Formula, Symmetry, System, Theory, Surface formation energy of the most favourable termination of the easiest face at the N-rich extreme [J m-2], Work function of the most stable termination of the lowest-energy surface in the N-rich limit [eV]
trigonal TiTaN, P-3m1, rich: N, DFT (r2SCAN), 2.12, 3.89
orthorhombic Y2TiN, Immm, -, DFT (r2SCAN), 0.87, 3.00